Simulation summary

Q: What does LAK ΔSCF on r2SCAN geometries give for a Si atom (bonded to 4 O at 1.59 to 1.65 Å; 4.1 Å into the amorphous SiO2 from the electrode's outer plane) in a stack of MIM capacitor with TiN(001) electrodes, amorphous HfO2 and amorphous SiO2 dielectrics and 1.7 added O per nm² (remark: atoms' shifts narrowly missed their lab check; one small model of the interface; the oxide's binding energies are probably too high)?
A: The XPS binding energy of Si 2p with respect to the Fermi level, calibrated to a single experimental line is 104.23 eV.

Q: What does r2SCAN ΔSCF on HSE06 geometries give for the mean line of the regular Si atoms inside the Si in a stack of HfO2/SiO2 on a (110)-oriented silicon substrate (remark: one small model of the interface)?
A: The Si 2p BE (vs. Si VBM, calibrated to one measured line) is 99.26 eV.

Q: What does LAK ΔSCF on r2SCAN geometries give for a Si atom (bonded to 2 O at 1.64 to 1.65 Å and 4 Mo at 2.55 to 2.98 Å; 2.0 Å into the amorphous SiO2 from the electrode's outer plane) in a stack of amorphous SiO2 film with Mo(110) top and bottom electrodes and 1.8 × 10¹⁴ cm⁻² of extra oxygen (remark: atoms' shifts narrowly missed their lab check; one small model of the interface; the stack has a lower, rebuilt form; the oxide's binding energies are probably too high)?
A: The XPS binding energy of Si 2p with respect to the Fermi level, calibrated to a single experimental line is 100.65 eV.

Q: What does PBEsol ΔSCF on HSE06 geometries give for the mean line of the regular Si atoms inside the amorphous SiO2 in a stack of SiO2/Si0.75Ge0.25(001) stack (unstrained substrate) (remark: one small model of the interface; the alloy is an ordered stand-in; includes this model's interface dipole)?
A: The Si 2p core-level energy below the Si0.75Ge0.25 valence band maximum, with one-point calibration to experiment is 103.76 eV.

Q: What does PBEsol ΔSCF on HSE06 geometries give for the mean line of the regular Si atoms inside the Si in a stack of SiO2 on (001) silicon (remark: one small model of the interface)?
A: The Si 2p BE (vs. Si VBM, calibrated to one measured line) is 99.62 eV.

Q: What does r2SCAN ΔSCF on HSE06 geometries give for the mean line of the regular Si atoms inside the Si0.5Ge0.5 in a stack of HfO2/SiO2 on Si0.5Ge0.5(001) pseudomorphically strained to Si (remark: one small model of the interface; the alloy is an ordered stand-in)?
A: The Si 2p core-level energy below the Si0.5Ge0.5 valence band maximum, with one-point calibration to experiment is 99.80 eV.

Q: What does r2SCAN ΔSCF on HSE06 geometries give for the mean line of the regular Si atoms inside the 4H-SiC in a stack of model 4 of the polar SiO2/4H-SiC interfaces (remark: one small model of the interface)?
A: The Si 2p CEBE (zero at E_V of 4H-SiC, scale calibrated to one measured line) is 99.58 eV.